Relaxed structures from a DFT study of the aqueous cleavage of the Ga-O bond of GaCl2(H2O)-OGa(OH)2(H2O) (a cluster model of Ga2O3) by HF; 3 further explicit waters

They can include metastable forms and fragments. Learned potentials proposed many of the starting structures.

The reactants' complex (2 Cl, 1 F, 2 Ga, 13 H and 8 O atoms, singlet), relaxed in B3LYP-D4 in a continuum of water:
26
pbc="F F F"
O 2.931 1.905 -1.321
Ga 1.63 0.695 -0.923
O 2.218 -0.452 0.517
O 1.199 -0.533 -2.213
O 0.073 1.523 -0.212
Ga -1.718 1.291 -0.748
O -2.198 -0.435 -0.089
Cl -1.891 1.325 -2.927
Cl -2.987 2.759 0.268
F -1.479 -0.708 2.224
O 0.046 1.399 2.368
O 0.5 -2.132 1.242
O -0.663 -2.188 -1.279
H 2.858 2.701 -0.772
H 2.586 0.011 1.289
H 0.988 -0.126 -3.067
H 1.508 -1.15 0.864
H -1.703 -1.162 -0.587
H -1.938 -0.554 0.925
H -0.567 0.615 2.427
H 0.112 1.553 0.808
H -0.427 2.135 2.786
H -0.228 -1.636 1.705
H 0.102 -2.373 0.375
H -0.97 -2.847 -1.92
H 0.017 -1.617 -1.74

The products' complex (2 Cl, 1 F, 2 Ga, 13 H and 8 O atoms, singlet), relaxed in B3LYP-D4 in a continuum of water:
26
pbc="F F F"
O -1.144 1.228 0.008
Ga -1.239 -0.623 0.536
O -2.062 -1.444 -0.877
O 0.597 -1.165 0.628
O -2.024 -0.777 2.168
Ga 1.222 1.701 3.02
O 2.045 0.314 2.125
Cl 2.628 3.125 3.934
Cl -0.308 1.025 4.475
F 0.312 2.589 1.688
O -0.357 1.583 -2.417
O -0.576 -1.04 -3.051
O 1.745 -1.416 -1.697
H -0.596 1.787 0.622
H -2.309 -2.361 -0.681
H 1.188 -0.584 1.234
H 1.067 -1.273 -0.265
H 2.621 -0.216 2.698
H -1.537 -0.294 2.856
H 0.975 -1.365 -2.316
H -0.45 0.675 -2.803
H -0.833 1.405 -0.951
H -1.207 -1.287 -2.319
H -0.915 -1.435 -3.868
H -0.966 2.145 -2.922
H 2.126 -2.298 -1.827

An intermediate (2 Cl, 1 F, 2 Ga, 13 H and 8 O atoms, singlet), relaxed in B3LYP-D4 in a continuum of water:
26
pbc="F F F"
O 2.687 -1.597 0.117
Ga 0.98 -1.052 0.448
O -0.092 -2.152 1.449
O 1.002 0.573 1.479
O 0.101 -0.56 -1.168
Ga 0.489 0.872 -2.313
O -1.402 1.55 1.449
Cl 0.179 0.289 -4.402
Cl -0.661 2.658 -1.726
F 2.263 1.212 -2.035
O 2.715 2.235 0.436
O -2.437 -1.096 -1.239
O -2.494 -0.957 1.465
H 3.094 -1.071 -0.589
H -0.129 -3.054 1.097
H 1.674 1.249 1.131
H 0.088 1.02 1.502
H -1.913 0.702 1.468
H -1.505 1.891 0.545
H -3.126 -1.3 2.114
H 2.686 1.921 -0.494
H 3.622 2.066 0.737
H -0.883 -0.817 -1.204
H -2.637 -1.987 -1.562
H -1.654 -1.485 1.568
H -2.647 -1.11 -0.272

The reactants' complex (2 Cl, 1 F, 2 Ga, 13 H and 8 O atoms, singlet), relaxed in B3LYP-D4 in a continuum of water:
26
pbc="F F F"
O 2.002 1.233 1.692
Ga 0.796 0.151 0.755
O 0.847 -1.126 2.401
O 2.28 -0.987 -0.128
O -0.825 1.129 1.423
Ga -2.549 1.303 0.675
O -2.91 -0.483 0.38
Cl -3.904 2.324 2.073
Cl -2.357 2.433 -1.239
F 2.041 -0.258 -2.535
O 0.034 -1.908 -2.523
O 0.773 1.252 -0.973
O -0.427 -1.237 -0.005
H 3.149 -0.753 0.236
H 0.958 -0.673 3.254
H 2.321 -0.784 -1.12
H 0.067 -1.698 2.497
H -3.55 -0.642 -0.331
H 2.234 2.009 1.163
H -0.668 -1.603 -3.118
H -0.537 1.876 1.97
H 0.801 -1.291 -2.675
H -0.115 1.521 -1.273
H 1.225 0.749 -1.729
H -1.41 -1.047 0.095
H -0.277 -1.49 -0.966
